compound	symmetry	method	r²SCAN bandgap including SOC [eV]	measured
CaHg2Cl6 (calcium mercury chloride)	P-1, no. 2	r2SCAN + SOC	3.12	-
barite-type CaSO4	Pnma, no. 62	r2SCAN + SOC	6.97	-
Na3POS3	Cmc21	r2SCAN + SOC	3.42	-
C4H6O2S4	P-1	r2SCAN + SOC	3.68	-
TlAgAu2F8	I-4	r2SCAN + SOC	1.75	-
Ag2ZnSiS4	Pc, no. 7	r2SCAN + SOC	2.24	optical gap 3.28 eV
PbGaF5 (lead gallium fluoride)	C2/c, no. 15	r2SCAN + SOC	4.97	-
KPtPaTe3 (potassium platinum protactinium telluride)	Cmcm, no. 63	r2SCAN + SOC	0.23	-
Cu2HgSiTe2Se2	Fmm2, no. 42	r2SCAN + SOC	0.00	-
C12H7Cl3	P-1	r2SCAN + SOC	3.24	-
C15H11BrO2S	P-1	r2SCAN + SOC	2.90	-
MgSb4Te7	P-3m1	r2SCAN + SOC	0.00	-